Calculated properties

Crystal; Symmetry; System; Functional; Result
TiAgCuAl9; P4mm; neutral point defect Ag(Al) (next to 8 Al and 4 Ti), 24 atoms per supercell; PBEsol+DMFT; "largest screened d-shell local moment in the paramagnetic phase 0.198 μB; largest instantaneous d-shell moment m_inst 1.680 μB"
MgZrRhIn(110) surface; F-43m; 9.3 Å slab; DFT-r2SCAN; work function φ 3.8 eV
ordered Cs0.5Li0.5CuBr2(100) surface; I222; 9.8 Å slab; DFT-HSE06; surface energy per unit area 0.2 J/m²
Ag2CdGeSe3Te; Amm2; -; DFT-r2SCAN; mean density of states in a window of roughly ±0.4 eV centred on E_F 0.273 states/eV per atom